* MgPu2O8 (C2/m): r2SCAN shifted to the HSE06 gap refractive index n for 589 nm light polarised almost normal to the a–b plane 1.86, b-axis refractive index at 589 nm 2.54, index of refraction at 589 nm along a principal axis tilted 3° from a 2.64
* AuPtFe2 (P4/mmm): r²SCAN bandgap calculated with spin–orbit coupling (SOC) 0.00 eV